Calculated properties

rev-vdW-DF2 on r2SCAN+rVV10 geometries gives the reaction Ge-O + H2O → Ge-OH + H-O of one molecule with one Ge-O bond in GeO2 in non-crystalline form (lowest found in a search over such bonds) (remark: barely checked against measurements; a learned potential made the glass; probably about 0.2 eV too low, to judge by coupled cluster on molecules) an energy of the activated complex relative to the free gas and the bare glass of -0.04 eV.

optB88-vdW//r2SCAN+rVV10 gives the reaction Mo(NMe2)4 → Mo(NMe2)3* + NMe2* (Mo(NMe2)4 = tetrakis(dimethylamido)molybdenum) at a full inhibitor layer of butanethiol (bound by BuSH → C4H9S* + ½ H2; 5.9 per nm²) on clean Mo(110) surface (1.54 nm² cell) (remark: not checked against measurements; a surface atom is drawn up, over an unknown barrier; from a constrained structure, not a true saddle) a transition-state energy relative to the separated reactants of 6.80 eV, an activation energy from the adsorbed state of 7.44 eV and an increase in TS energy caused by the inhibitor, relative to the uninhibited surface, each at its best site of 10.63 eV.

HSE06-D3(BJ)//r2SCAN+rVV10 predicts that the reaction O-H* + Hf(NMe2)4 → O-Hf(NMe2)3* + HNMe2 (Hf(NMe2)4 = tetrakis(dimethylamido)hafnium) at a full inhibitor layer of trimethoxy(propyl)silane (bound by Si(nPr)(OMe)3 + H* → SiC5H13O2* + CH4O; 2.3 per nm²) on hydroxylated m-ZrO2(-111), bridging OH coverage 4.5 nm⁻² (1.33 nm² cell) (remark: not checked against measurements; from a constrained structure, not a true saddle) has a transition-state energy relative to the separated reactants of 3.12 eV, an activation energy from the adsorbed state of 3.88 eV and an increase in TS energy caused by the inhibitor, relative to the uninhibited surface, each at its best site of 5.83 eV.

rev-vdW-DF2//r2SCAN+rVV10 predicts that the reaction [C2H3O2]* + Ru(chd)(CO)3 → [C2H3O2]Ru(chd)(CO)2* + CO (Ru(chd)(CO)3 = tricarbonyl(1,3-cyclohexadiene)ruthenium) at a full inhibitor layer of acetic acid (bound by AcOH + OH* → C2H3O2* + H2O; 0.7 per nm²) on methylated amorphous SiO2 (a model of SiOCH), with 2.8 Si-CH3 and 1.4 OH per nm² (1.45 nm² cell) (remark: not checked against measurements; an unconfirmed saddle; one patch of a glass that a learned potential made; the slab may have a lower form) has a transition-state energy relative to the separated reactants of 1.38 eV and an activation energy from the adsorbed state of 1.88 eV.

r2SCAN+rVV10 predicts that the reaction Mo(C6H6)2 → Mo(C6H6)* + C6H6 at a full inhibitor layer of acetylacetone (enol) (bound by Hacac + OH* → C5H7O2* + H2O; 3.6 per nm²) on non-crystalline Al2O3 with 7.2 surface OH groups per square nanometer (1.11 nm² cell) (remark: not checked against measurements; a higher saddle may lie on the way; a structure isn't fully relaxed; from a constrained structure, not a true saddle; one patch of a glass that a learned potential made; the slab has a lower form) has a transition-state energy relative to the separated reactants of 4.05 eV and an increase in TS energy caused by the inhibitor, relative to the uninhibited surface, each at its best site of 3.14 eV.

r2SCAN+rVV10 gives the reaction O-H* + Ru(tmm)(CO)3 → O-Ru(CO)3(tmm·H)* (Ru(tmm)(CO)3 = tricarbonyl(trimethylenemethane)ruthenium) at a full inhibitor layer of 3-hexyne (bound by hexyne + H* → C6H11*; 2.5 per nm²) on non-crystalline HfO2 with 6.7 surface OH groups per square nanometer (1.19 nm² cell) (remark: not checked against measurements; one patch of a glass that a learned potential made) a transition-state energy relative to the separated reactants of 2.03 eV, an activation energy from the adsorbed state of 2.65 eV, an increase in TS energy caused by the inhibitor, relative to the uninhibited surface, each at its best site of 1.74 eV and an E(adsorbed products) − E(separated reactants) of 0.74 eV.

r2SCAN+rVV10 gives the reaction N-H* + Ru(tmm)(CO)3 → N-Ru(CO)3(tmm·H)* (Ru(tmm)(CO)3 = tricarbonyl(trimethylenemethane)ruthenium) at a full inhibitor layer of HCOOH (bound by HCOOH + NH2* → CHO2* + NH3; 4.3 per nm²) on amorphous Si3N4 film surface with NH2 and NH site densities of 4.3 and 4.3 nm⁻², respectively (1.16 nm² cell) (remark: not checked against measurements; from a constrained structure, not a true saddle; its edge-sharing tetrahedra may be unusually reactive; one patch of a glass that a learned potential made; the slab has a lower form; the true top may be higher) a transition-state energy relative to the separated reactants of 0.83 eV, an activation energy from the adsorbed state of 1.45 eV and an increase in TS energy caused by the inhibitor, relative to the uninhibited surface, each at its best site of 0.45 eV.

r2SCAN+rVV10 gives the reaction MoCl5 → MoCl4* + Cl* at a full inhibitor layer of acetylacetone (enol) (bound by Hacac → C5H7O2* + ½ H2; 2.7 per nm²), less one molecule per cell, on bare Cu(111) (1.48 nm² cell) (remark: not checked against measurements; an unconfirmed saddle) a transition-state energy relative to the separated reactants of -3.98 eV, an activation energy from the adsorbed state of 0.32 eV and an increase in TS energy caused by the inhibitor, relative to the uninhibited surface, each at its best site of -0.41 eV.

rev-vdW-DF2//r2SCAN+rVV10 predicts that the reaction Ru(chd)(CO)3 → C9H7O3Ru* + H* (by C-H scission; Ru(chd)(CO)3 = tricarbonyl(1,3-cyclohexadiene)ruthenium) at a full inhibitor layer of butanal (bound by butanal → C4H7O* + ½ H2; 3.8 per nm²) on clean Ru(0001) surface (1.57 nm² cell) (remark: not checked against measurements; the inhibitors move aside, over an unknown barrier) has a transition-state energy relative to the separated reactants of 0.69 eV, an activation energy from the adsorbed state of 1.32 eV and an increase in TS energy caused by the inhibitor, relative to the uninhibited surface, each at its best site of 3.09 eV.

rev-vdW-DF2//r2SCAN+rVV10 gives the ligand transfer F* + AlCl(CH3)2 → CH3* + AlFCl(CH3), which hands CH3 to a top Sn atom (originally bonded to 5 O and 1 F) on SnO2(110) (rutile, fluorinated, F coverage 9.3 nm⁻²) (1.29 nm² cell) (remark: r2SCAN+rVV10 missed its lab check on barriers; a barrierless path may exist; a higher saddle may lie on the way; a lower path may exist; much of the barrier may be the way back from a partly reacted state; other bonds change too; sensitive to the slab's thickness; the path was followed in a higher electronic state) a transition-state energy relative to the separated reactants of -0.38 eV and a reverse reaction barrier with the products still adsorbed of 1.44 eV.

r2SCAN+rVV10 predicts that the reaction Ru(tmm)(CO)3 → C7H5O3Ru* + H* (by C-H scission; Ru(tmm)(CO)3 = tricarbonyl(trimethylenemethane)ruthenium) at a full inhibitor layer of trimethoxy(propyl)silane (bound by Si(nPr)(OMe)3 → SiC5H13O2* + CH2O* + ½ H2; 2.0 per nm²) on clean W(110) surface (1.48 nm² cell) (remark: not checked against measurements; an unconfirmed saddle; the inhibitors move aside, over an unknown barrier) has a transition-state energy relative to the separated reactants of 1.35 eV, an activation energy from the adsorbed state of 2.03 eV and an increase in TS energy caused by the inhibitor, relative to the uninhibited surface, each at its best site of 7.13 eV.

rev-vdW-DF2//r2SCAN+rVV10 predicts that the reaction O-[C4H12NSi]* + Hf(NMe2)4 → O-Hf(NMe2)3* + [C4H12NSi]NMe2 (Hf(NMe2)4 = tetrakis(dimethylamido)hafnium) at a full inhibitor layer of bis(dimethylamino)dimethylsilane (bound by SiMe2(NMe2)2 + H* → SiC4H12N* + C2H7N; 1.4 per nm²), less one molecule per cell, on OH-covered Cu2O(100) (5.6 bridging OH per nm²), a model for native Cu oxide (1.43 nm² cell) (remark: not checked against measurements) has a transition-state energy relative to the separated reactants of 0.58 eV, an activation energy from the adsorbed state of 1.79 eV, an E(adsorbed products) − E(separated reactants) of 0.26 eV and an energy of the separated products relative to the separated reactants of -0.44 eV.

optB88-vdW//r2SCAN+rVV10 gives the reaction O-H* + MoCl5 → O-MoCl4* + HCl at a full inhibitor layer of trimethoxy(propyl)silane (bound by Si(nPr)(OMe)3 + H* → SiC5H13O2* + CH4O; 2.0 per nm²) on non-crystalline TiO2 with 4.1 surface OH groups per square nanometer (1.46 nm² cell) (remark: not checked against measurements; from a constrained structure, not a true saddle; one patch of a glass that a learned potential made) a transition-state energy relative to the separated reactants of -0.17 eV, an activation energy from the adsorbed state of 0.80 eV and an increase in TS energy caused by the inhibitor, relative to the uninhibited surface, each at its best site of 0.73 eV.

rev-vdW-DF2//r2SCAN+rVV10 gives the reaction O-[C3H9Si]* + MoCl5 → O-MoCl4* + [C3H9Si]Cl at a full inhibitor layer of (dimethylamino)trimethylsilane (bound by SiMe3(NMe2) + H* → SiC3H9* + C2H7N; 2.5 per nm²) on disordered RuO2/Ru(0001) with 3.8 OH nm⁻², a stand-in for ruthenium's native oxide (1.57 nm² cell) (remark: not checked against measurements; from a constrained structure, not a true saddle; its electronic state is in doubt; one patch of a glass that a learned potential made; other bonds change too) a transition-state energy relative to the separated reactants of 1.51 eV and an activation energy from the adsorbed state of 2.11 eV.

r2SCAN+rVV10 gives the reaction Si-O + H2O → Si-OH + H-O of one molecule with one Si-O bond in Al2SiO5 in non-crystalline form (at one 1.61 Å bond picked as typical, with the attacked Si bonded to 4 O, and the leaving O to 2 Si at an angle of 144° to the bond) (remark: barely checked against measurements; a learned potential made the glass; other bonds change too; probably about 0.2 eV too low, to judge by coupled cluster on molecules; the search is unsure in glasses with a metal; the highest of 2 saddles; a higher saddle may lie on the way) an energy of the activated complex relative to the free gas and the bare glass of 1.21 eV.

PBE0-D3(BJ) on r2SCAN+rVV10 geometries predicts that the reaction Hf-O + H2O → Hf-OH + H-O of one molecule with one Hf-O bond in Hf2Si2O5N2 in non-crystalline form (at one 2.36 Å bond picked as typical, with the attacked Hf bonded to 6 O and 1 N, and the leaving O to 3 Hf at angles of 91° and 124° to the bond) (remark: barely checked against measurements; a learned potential made the glass; other bonds change too; probably about 0.2 eV too low, to judge by coupled cluster on molecules; the search is unsure in glasses with a metal) has an energy of the activated complex relative to the free gas and the bare glass of 0.97 eV and a barrier height from the molecule's lowest-energy configuration adjacent to the bond of 1.23 eV.